p(2×1)-O/Mo(110) (0.5 ML, threefold hollow), surface Mo atom (bonded to O and 10 Mo, and to Cl of the adsorbate; 1.1 Å below the adsorbate-free surface's top heavy atom; one of 2 alike) beside reacted SiMe3Cl (split into C3H9Si (on O) and Cl (on Mo)), adsorption density 0.89 nm⁻² / RPBE ΔSCF on r2SCAN+rVV10 geometries (remark: its lab check passed, but had no case like this; other products may be lower) / Mo 3d5/2 core-electron binding energy (CEBE) from E_F on a scale anchored to one measured line: 228.00 eV / Mo 3d5/2 CLS relative to the substrate component: 0.10 eV
OSG (SiCOH) with one methyl group per three Si atoms (modeled as Si30C10O55H30), reaction Si-CH3 + H2 → Si-H + CH4 of one molecule with one Si-CH3 bond, one bond chosen as representative, 1.83 Å long, coordination 3 O + 1 C at the attacked Si and 3 H + 1 Si at the leaving C, angles to the bond at that C 110°, 111°, 112° / transition-state theory on r2SCAN+rVV10 (remark: not checked against measurements; the glass is a bond-switching model; other bonds change too; may be several orders of magnitude too high; no tunnelling or back reaction) / common logarithm of the rate constant in s⁻¹ at T = 25 °C, given a molecule neighboring the bond: -39.3 / lg r at 25 °C (reaction frequency r per bond in s⁻¹, gas uptake equilibrated at 1 bar): -44.2
free pair of neutral fluorine and iridium atoms, pair energy minus the sum of the isolated-atom energies, lowest state found / scalar-relativistic r2SCAN (remark: not checked against measurements) / interaction energy ΔE_int at 0.5 Å: 1022.2 eV / interaction energy ΔE_int at 0.6 Å: 550.6 eV / interaction energy ΔE_int at 0.7 Å: 305.4 eV
alpha-quartz SiO2 (P3221), H–F defect pair (H_{i}–F_{i}), charge -1, spin 1/2, about C1 symmetry, nucleus: H with 1 Si at 2.18 Å and 3 O at 2.29 to 2.43 Å, part of the defect and with the most spin / DD-PBE0 on HSE06 geometries (remark: this charge is never the stable one) / ¹H isotropic hyperfine coupling constant: 1420 MHz / electron–nuclear dipolar coupling A_dip of ¹H (A∥ = A_iso + 2A_dip): 3.23 MHz / N↑ − N↓ in the atom's Voronoi cell: 0.827 electrons
β-SiC, Zn dopant on a Si site, charge state -2, free-carrier scattering neglected / r2SCAN + T-matrix and Boltzmann transport (remark: this method missed its lab check on dopants that give free carriers; the defect's scattering is probably a little low; may not be converged in the phonon mesh) / lattice contribution to the thermal conductivity at 300 K with 1 × 10¹⁷ defects per cm³: 503 W/m·K / phononic thermal conductivity at 300 K with 1 × 10¹⁸ defects per cubic centimeter: 485 W/m·K / lattice heat conductivity for 1 × 10¹⁹ defects per cubic centimeter at 300 K: 406 W/m·K / lattice thermal conductivity κ_L (300 K, 1e20 defects/cm³): 245 W/m·K / lattice thermal conductivity at 300 K for a defect concentration of 1 × 10²¹ cm⁻³: 112 W/m·K
net ALD reaction Ni(CH2CHCH2)2(g) + 2 SiH4(g) → NiSi2(s) + 3 H2(g) + 2 CH3CHCH2(g) / r2SCAN+rVV10//rev-vdW-DF2 (remark: this method missed its lab check, putting depositions too far uphill) / reaction energy without zero-point or thermal corrections: -3.17 eV / reaction free energy at 200 °C with each gas at 1 bar: -4.27 eV / reaction free energy at 300 °C with each gas at 1 bar: -4.52 eV / reaction free energy at 400 °C with each gas at 1 bar: -4.77 eV
amorphous InGaZnO4 of low density (5.24 g/cm³), Zn atom (bonded to 5 O; 3.21 Å from the defect) at an O vacancy holding one H (charge -1; as H on metal; the missing O was bonded to 1 Ga and 2 Zn; nearest metals Zn at 1.3 Å, Zn at 1.6 Å, Ga at 1.7 Å, In at 3.1 Å and Zn at 3.5 Å) / r2SCAN meta-GGA (remark: not checked against measurements; a learned potential made the glass; metals trap two of the electrons, and in HSE06 such forms are almost never as stable as charge +1; without the cell's charged background, about 0.2 eV higher per unit of positive charge; with the core hole its sign may differ) / Zn 1s BE shift (initial state only) vs. mean Zn BE of the defect-free film: -0.37 eV / Zn 1s binding energy shift in the initial-state approximation, relative to the same atom without the defect: 0.06 eV
Na_Ta substitutional defect in amorphous Ta50C25N25, averaged over sites / RPBE on r2SCAN geometries (remark: not checked against measurements; a learned potential made the glass) / ΔE_sub, reference: bulk Na, bulk Ta: 2.34 eV